First-principles data

1. reactant complex of the gas-phase ligand exchange Mo((CH3)3CN)2(N(CH3)2)2 + Al(CH3)3 → Mo((CH3)3CN)2(N(CH3)2)(CH3) + Al(N(CH3)2)(CH3)2, multiplicity: singlet: PW6B95-D3(BJ)//ωB97X-D3(BJ) (remark: not checked against measurements) H − H(separated reactants) at 298 K -111.9 kJ/mol
2. SiC in F-43m, Ti on Si's site at the Si core of the 30° Shockley partial, Burgers vector 1/6⟨112⟩, line along ⟨110⟩, glide plane (111), core structure: glide set, with its core atoms paired along the line, one defect per 12.3 Å of line: HSE06 on r2SCAN geometries (remark: the same calculation in r2SCAN missed its lab check in Si) E_b to the dislocation (q = 0, E_b > 0 attractive) 0.64 eV
3. Re(0001) (clean surface), ordered monolayer of the carboxylic acid C11H5F17O2 (R-COOH → RCOO* + ½ H2, R = 1H,1H,2H,2H-perfluorodecyl), surface density 2.54 molecules per nm², 1 in each cell: BEEF-vdW on rev-vdW-DF2 geometries (remark: not checked against measurements) monolayer formation energy per molecule from the uncoated substrate and the vapor (negative values favorable) -1.81 eV, work function of the bare surface 5.24 eV
4. WF5–F bond-breaking step WF6* → WF5* + F* on Si-terminated t-WSi2(112) with 4.8 CH3 nm⁻² preadsorbed, slab area 1.24 × 10⁻¹⁴ cm² per cell: r2SCAN+rVV10//rev-vdW-DF2 (remark: the same calculation in rev-vdW-DF2 missed its lab check on clean surfaces' barriers; the layer rearranges into a higher form than its reference, and a lower one may exist; DFT didn't follow the whole path; it binds differently on the clean surface; the clean surface's value is doubtful) TS energy shift, covered minus clean surface, gas-referenced 2.73 eV
5. dissociation of adsorbed SiH3Cl into adsorbed SiH3 and Cl on the Br-covered, Si-terminated Mo3Si(110) surface (7.4 Br nm⁻²), slab area 1.35 × 10⁻¹⁴ cm² per cell: harmonic transition-state theory on rev-vdW-DF2 (remark: this method missed its lab check on clean surfaces' barriers; the layer rearranges into a higher form than its reference, and a lower one may exist; an adsorbed state may be short-lived) log₁₀(k_−1/s⁻¹), reverse step, per site with θ = 1 for each reacting adsorbate, T = 300 °C 11.9
6. hexagonal lanthana in P-3m1, Ni replacing La (NiLa), charge +1, spin 2, about Cs symmetry, nucleus: Ni with 4 O at 1.86 to 1.93 Å, part of the defect and with the most spin: r2SCAN on HSE06 geometries (remark: a lower, rearranged state exists) Voronoi spin population of the atom 1.965 electrons
7. single Sb adatom at a triangular-microfacet step edge (B step) on the (0001) face of Ti: RPBE energy at the lower step edge relative to the terrace -0.563 eV
8. molybdenum monocarbide in P-6m2, Mn diffusing by the vacancy mechanism, substitutional on the C site, paired with a C vacancy, chemical potentials limited by the elemental phases or spontaneous vacancy formation, competing compounds neglected: optB86b-vdW on r2SCAN geometries (remark: the same calculation in r2SCAN missed its lab check; diffusion in real samples may be far faster) activation energy of diffusion with equilibrium vacancies, Mo-rich 3.81 eV, activation energy of diffusion with equilibrium vacancies, C-rich 4.26 eV
9. splitting of surface-bound CH3CH2OH into surface-bound CH3CH2O and one hydrogen adatom on ruthenium (0001) precovered with methylcyclopentadienyl at an areal density of 1.9 nm⁻², slab area 1.59 × 10⁻¹⁴ cm² per cell: rev-vdW-DF2 (remark: not checked against measurements) Δ_rE for separately adsorbed species -0.79 eV
10. amorphous Ga-Zn oxide (Ga:Zn = 1:5), O atom (bonded to 2 Ga and 1 Zn at 1.84 to 2.08 Å), defect-free, quenched sample 4: LAK on r2SCAN geometries (remark: such values missed their lab check; a learned potential made the glass) C_Q(¹⁷O) -3.31 MHz
11. alpha-quartz SiO2 in P3221, C on O's site next to interstitial K, net spin 2 μB at charge +1 and 1 μB at charge 0, in a metastable form at charge +1: HISS (remark: a lower electronic state was found; such values missed their lab check) E_em for electron capture at q = +1 (vertical, if radiative) 4.61 eV, vertical optical transition energy for electron ionization at q = 0 8.51 eV, vertical emission energy for recombination of a valence band hole with the defect in charge state 0 0.47 eV, vertical photoionisation energy for hole release from charge state +1 4.37 eV
12. Mg on Ga's site with added H near the interface of amorphous HfO2 on amorphous InGaZnO4, 3.1 Å into the amorphous InGaZnO4 from interface 1: r2SCAN (remark: one site in one model; its depth differs with its charge; not checked against measurements) E_bind (> 0 if bound) relative to interstitial H 5.8 Å into amorphous InGaZnO4, E_F at VBM (a-InGaZnO4) 0.08 eV
13. amorphous GeSe network, one N2 molecule, most favorable site in one cell, center to nearest glass atom 3.33 Å before insertion, shortest contact after insertion 3.27 Å for N–Ge: rev-vdW-DF2 on r2SCAN+rVV10 geometries (remark: not checked against measurements; a learned potential made the glass) insertion energy (from the gas phase, negative when bound) -0.23 eV
14. Y_1 on Ta(110): transition-state theory on PBEsol with r2SCAN+rVV10's prefactor (remark: the same calculation in r2SCAN+rVV10 missed its lab check on barriers; only a scale, as the barrier is under 3 kT) hop frequency per pathway in the easiest direction at 250 °C 1.4e+11 s⁻¹, hop frequency per pathway in the easiest direction at 400 °C 2.4e+11 s⁻¹
15. reaction Co(tmeda)Cl2* + AlH3* → Co(tmeda)Cl* + AlH3Cl* on Co(0001), tmeda: tetramethylethylenediamine: RPBE//rev-vdW-DF2 (remark: this method puts whole depositions too far uphill; a bond is so stretched that an adsorbate may be little more than its pieces; a pose with a barely broken bond is lower) Δ_rE for separately adsorbed species -1.18 eV
16. amorphous In-Ga-Zn oxide (In:Ga:Zn = 3:1:2), Zn atom (bonded to 4 O; 3.41 Å from the defect) at an O vacancy (charge +2; the missing O was bonded to 2 In, 1 Ga and 1 Zn; nearest metals In at 1.9 Å, Ga at 2.0 Å, In at 2.6 Å, In at 2.9 Å and Zn at 3.2 Å): r2SCAN (remark: not checked against measurements; a learned potential made the glass; includes a lasting rearrangement of the glass; without the cell's charged background, about 0.2 eV higher per unit of positive charge; with the core hole its sign may differ) Zn 1s BE shift (initial state only) vs. mean Zn BE of the defect-free film 0.06 eV, initial-state ΔBE(Zn 1s) vs. the same atom without the defect 0.15 eV
17. amorphous In-Ga oxide (In:Ga = 1:2), O atom (neighbours Ga at 1.83 Å (which has 4 O), Ga at 1.87 Å (5 O), In at 2.16 Å (6 O)), defect-free, quenched sample 5, 1 eV broadening, energy scale calibrated to ZnO's measured peak: LAK with a full core hole on r2SCAN geometries (remark: not checked against measurements; a learned potential made the glass) O K-edge XANES peak height (absolute cross section, peak 1 of 2) 1.22 Mb, X-ray absorption cross-section σ at the 2nd of 2 O K-edge peaks 0.62 Mb
18. the product complex of the gas-phase abstraction Ir(Me-amd)(CO)2 + NH2 → Ir(CH3NC(CH3)NCH2)(CO)2 + NH3, doublet; Me-amd: N,N'-dimethylacetamidinate: r2SCAN-D4//ωB97X-D3(BJ) (remark: not checked against measurements) H − H(separated reactants) at 298 K -117.8 kJ/mol
19. cobalt aluminide in Pm-3m, stretched along [111] with all other stress components relaxed to a constant 8 GPa hydrostatic pressure, stress and strain in excess of their hydrostatic values: r2SCAN (remark: run without spin, though a magnetic state lies lower at the highest stress) interatomic distance of the most elongated Co-Al neighbor pair at 0% strain in tension 2.412 Å, interatomic distance of the most elongated Co-Al neighbor pair at 1% strain in tension 2.436 Å, interatomic distance of the most elongated Co-Al neighbor pair at 2.5% strain in tension 2.472 Å, interatomic distance of the most elongated Co-Al neighbor pair at 5% strain in tension 2.533 Å, interatomic distance of the most elongated Co-Al neighbor pair at 7.5% strain in tension 2.593 Å, interatomic distance of the most elongated Co-Al neighbor pair at 10% strain in tension 2.653 Å
20. zirconium disilicide in Cmcm, Co diffusing by the vacancy mechanism, on Si's site, paired with a Si vacancy, axes c < a < b: r2SCAN net Bader charge of the Co atom in the transition state -0.25 e, magnetic moment of Co at the transition state 1.72 μ_B, V_rel (saddle point) -2.3 Å3, shortest Co-Si interatomic distance at the saddle point 2.32 Å, shortest Co-Zr interatomic distance at the saddle point 2.65 Å
21. amorphous InGaZnO4 with 6.9 OH per nm², reaction O-H* + InCl3 → O-InCl2* + HCl (first ligand exchange), 1.16 nm² cell: rev-vdW-DF2//r2SCAN+rVV10 (remark: not checked against measurements; a more strongly bound state lies off this path; one patch of a glass that a learned potential made; the gas binds more strongly elsewhere, from where a barrier would be higher) E_ads before reaction (negative = bound) -1.98 eV
22. TiN(001)/monoclinic ZrO2(010)/TiN(001) capacitor, Zr atom (bonded to 4 O at 1.92 to 2.10 Å, 1 Cl at 2.61 Å and 1 N at 2.87 Å; bonded to the added Cl; 2.8 Å into the monoclinic ZrO2(010) from the electrode's outer plane) at Cl on O's site (2.3 Å into the monoclinic ZrO2(010) from the electrode's outer plane) in a stack: PBEsol ΔSCF on r2SCAN geometries (remark: atoms' shifts narrowly missed their lab check; one small model of the interface; the stack has a lower, rebuilt form; includes a wider rearrangement of the stack; the stack's own moments are left out; a final state screened by an electron from the metal, up to 1 eV under the poorly screened one; the oxide's binding energies are probably too high) Fermi-referenced Zr 3d binding energy of the solid minus the vacuum-referenced value for ZrF4 gas -9.23 eV
23. interfacial C replacing Si in the CSL-matched interface of bcc Ta(110) with B20 CoSi(001), interface of 6:15 surface cells, lattices rotated 1° relative to each other, Ta strain components 2.7% and -3.2%, one Si atom per 1.15 nm² replaced by the solute at 0.7 Å from the interface: r2SCAN (remark: not checked against measurements; an idealized interface, with no sites tried inside the Ta; r2SCAN probably overstates its magnetism; a lower structure may exist; a lower, rearranged form isn't counted; may not be fully relaxed; the host has moments that may be an artifact; the interface was relaxed in a higher electronic state) E_seg vs. substitutional solute in bulk CoSi (E_seg < 0: segregation favored) -3.01 eV
24. non-crystalline In–Ga–Zn oxide with [In]:[Ga]:[Zn] = 2:1:3, Zn atom (bonded to 4 O; 3.82 Å from the defect) (the higher in coupling of 2 such) at interstitial H (charge +1; as a hydroxyl; nearest metals Ga at 2.4 Å, In at 2.5 Å, Zn at 2.6 Å, Zn at 2.7 Å and In at 3.2 Å): HSE06 on r2SCAN geometries (remark: such values missed their lab check; a learned potential made the glass; includes a lasting rearrangement of the glass) ⁶⁷Zn quadrupolar coupling constant C_Q 33.1 MHz